r²SCAN gives Li-substituted wurtzite ZnO, 4.17% on cation sites, with 2.08% of O sites vacant to compensate (zero pressure, one Zn46Li2O47 SQS, single-domain state) (remark: the same calculation in r2SCAN+rVV10 missed its lab check) a piezoelectric constant d33 of 12.4 pm/V, a piezoelectric constant d31 of -6.1 pm/V, a piezoelectric constant d15 of -13.4 pm/V and a piezoelectric constant d33,f of a clamped film (along c) of 6.12 pm/V.